Computed values

## the reaction CH3OH* → CH3O* + H* on N/Ti-terminated TiN(100)
harmonic transition-state theory on r²SCAN+rVV10//rev-vdW-DF2 results
remark: the same calculation in rev-vdW-DF2 missed its lab check on barriers
log10(k$_f$/s⁻¹) at 200 °C: 10.0
log10(k$_f$/s⁻¹) at 300 °C: 10.4
log10(k$_f$/s⁻¹) at 400 °C: 10.7
log10 of the reverse rate constant in s⁻¹ at 300 °C, per site at unit coverages: 4.8
reactive sticking coefficient at 300 °C (log10): 0.0